CdCuO2 [P3m1] was studied in DFT-PBEsol, where its net magnetic moment μ equals 0.16 Bohr magnetons per atom.
MnPO4 [Cmcm] (+2% biaxial strain in the (001) plane, other dimensions held) was studied in SevenNet-0 (machine-learned potential), where its strain energy per atom equals 5.533 meV per atom and its mean in-plane stress (negative in compression) equals 3.676 GPa.